First-principles data

When CsRb3TeHI (space group Imm2) is calculated with PBEsol+D3(BJ), the calculated E_gap is 2.28 eV.
When VPd2Au (space group Fmmm) is calculated with HSE06, the calculated E_gap is 0.00 eV.